DFT results

Compound  Case  Theory  Remark  Transition-state energy ETS referenced to an isolated neutral DB, H₂(g) and a hole at the silicon valence band edge [eV]  Final-state energy minus the summed energies of the lone neutral dangling bond, gas-phase H₂ and a hole at the Si valence band edge [eV]
near-interface Si dangling bond (back bonds: 2 Si, 1 O) in a HfO₂/SiO₂/Si(001) stack  0.6 Å into the Si from interface 1, the upper (001) face of Si against SiO2, total charge +1, reaction: Si-H + H in a bond of the channel → bare Si + H2  r2SCAN  one path at one site in one model; the same calculation in HSE06 missed its lab check  0.62  -0.09